{"compound": "Sc2Co", "space_group": "I4/mcm, tetragonal", "system": "on the lattice of Nb2Co", "method": "r2SCAN", "min. optical phonon freq. at Γ (imag. as negative) [cm-1]": 44.10}